Calculated properties

Task: estimate the HSEsol result for ordered Hf₀.₅Zr₀.₅O₂ (space group No. 12) (constrained to the HfTiO₄ lattice).
Answer: computed band gap 5.90 eV